a trivalent silicon center bonded to two Si and one Ge near the boundary between nitrided SiO₂ and Si₀.₇₅Ge₀.₂₅(110) biaxially strained to match silicon (d_int = 0.7 Å (in Si₀.₇₅Ge₀.₂₅, from interface #1)) was studied in HISS (remark: one site in one model; the same calculation in HSE06 failed its lab check on Si and SiC), where its Fermi level position above the Si₀.₇₅Ge₀.₂₅ VBM where the stable charge state changes between 0 and -1 equals 1.01 eV.